With DFT-LDA, we obtain for CoNi2Si6 (I4/mmm) (-1% biaxial strain in the (110) plane) a density of states within about 0.2 eV of the Fermi level of 0.170 states/eV per atom.

Calculations on InP ((001) biaxial strain, ε = +2%) with DFT (PBE) yield a density of 4.495 g/cm³, a mean distance to the nearest neighbour of 2.597 Å, a shortest distance from In to its first shell of neighbours of 2.597 Å, a longest distance from In to its first shell of neighbours of 2.597 Å and a strain normal to the (001) plane of -2.131 %. When unstrained InP (cubic -43m, F-43m) is measured, the density is 4787 kg/m³, or 4.787 g/cm³.

Calculations on Ti$_2$AlAuO$_6$ (Pmm2) (external pressure of 5 GPa) with DFT (PBEsol) (remark: doubtful) yield a hole mass (harmonic mean over directions) of 3.399 m_e.

Calculations on Sr2PbZr3O9 (P4/mmm) (at 4 GPa) with LAK yield a hole mass (harmonic mean over directions) of 1.658 m_e.

With CHGNet 0.3.0 (machine-learned potential), we obtain for NiCo$_3$Si$_4$ (R3) ((0001) biaxial strain, ε = +1.5%) a volume of 11 Å³/atom.

With r2SCAN+rVV10, we obtain for Zr$_2$PbSrO$_6$ (Pmm2) (in the unit cell of CaPbZr$_2$O$_6$) (remark: doubtful) an electron effective mass of 0.94 m_e.

With PET-OMat-S (machine-learned potential), we obtain for SnInAg$_6$ (P4/mmm) a formation energy of 0.0 eV/atom.

Calculations on SnSiC$_2$ (P3m1) with PW91 yield an electron effective mass of 0.32 m_e.

Calculations on ZnNi$_3$Si (Pm$\bar{3}$m) with DFT (PBE) yield a volume of 15 Å³/atom.

With DFT (r2SCAN), we obtain for GaPtMn$_2$ (Pmmm) a computed band gap of 0.0 eV.

Calculations on Mn3GaN (Pm-3m) (spins ferromagnetic) with DFT (PBEsol) yield a magnetic moment of 0.6 μB/atom.

Calculations on Zr$_2$LaCsO$_6$ (Amm2) (uniaxial strain ε = -1% along [010]) with SevenNet-l3i5 (machine-learned potential) yield a volume of 15 Å³/atom.